Computed values

clean TiN(100) surface, MoOCl4 adsorbed on a full inhibitor layer of butanal (bound by butanal → C4H7O* + ½ H2; 5.6 per nm²), 1.78 nm² cell; optB88-vdW//r²SCAN+rVV10 (remark: not checked against measurements; the adsorbed precursor is ionized, so this holds only at about one per cell); non-dissociative adsorption energy (negative if bound): -1.71 eV
bare W(110), H2O adsorbed on a full inhibitor layer of butylphosphonic acid (bound by BuPO3H2 → PC4H10O3* + ½ H2; 5.4 per nm²), 1.48 nm² cell; r²SCAN+rVV10 (remark: this method missed its lab check on layers' densities and losses); non-dissociative adsorption energy (negative if bound): -0.33 eV
non-crystalline HfO2 with 6.7 surface OH groups per square nanometer, 1-hexene adsorbed, 1.19 nm² cell; optB88-vdW//r²SCAN+rVV10 (remark: not checked against measurements; one patch of a glass that a learned potential made); non-dissociative adsorption energy (negative if bound): -0.96 eV
non-crystalline SiO2 with 4.1 surface OH groups per square nanometer, MoCl5 adsorbed on a full inhibitor layer of bis(dimethylamino)dimethylsilane (bound by SiMe2(NMe2)2 + H* → SiC4H12N* + C2H7N; 2.1 per nm²), less one molecule per cell,, 1.45 nm² cell; optB88-vdW//r²SCAN+rVV10 (remark: not checked against measurements; a better pose may have been missed; one patch of a glass that a learned potential made; the reference layer relaxed to a lower form; the slab has a lower form); non-dissociative adsorption energy (negative if bound): -0.85 eV